Simulation summary

Compound & Space group & System & Theory & Remark & Result \\
\hline
RhIrBaB2 & I-4m2 & - & r2SCAN & - & lattice constant a 3.924 Å; lattice constant c 11.45 Å \\
NbW2 & P-3m1 & (0001) surface, 11.0 Å film & PBEsol & - & density of states within about 0.2 eV of the Fermi level 0.883 states/eV per atom \\
Cu2MgSiSe3Te & Cm & (010)-oriented surface, thickness t = 12.2 Å & HISS & doubtful: it includes the strain energy of another functional's geometry & surface energy 0.52 J/m² \\
Hf5Co2Sb & Fmmm & neutral Sb vacancy, 32-atom cell, from the pure elements & r2SCAN & - & formation energy 4.06 eV \\